DFT results

compound  functional  remark  log₁₀(k1/s⁻¹), forward step, per site with θ = 1 for each adsorbed reactant, T = 200 °C  log₁₀(k1/s⁻¹), forward step, per site with θ = 1 for each adsorbed reactant, T = 300 °C  log₁₀(k1/s⁻¹), forward step, per site with θ = 1 for each adsorbed reactant, T = 400 °C  log10(k_rev/s⁻¹) at 300 °C, per site at unit coverages
reaction of adsorbed cyclo[C(CH2CH3)(O)CCHCHCHCH] with adsorbed O to adsorbed cyclo[C(CH2CH3)(O)CCCHCHCH] and OH on Mo(321)  harmonic transition-state theory on rev-vdW-DF2  this method missed its lab check on barriers  1.6  3.7  5.3  3.1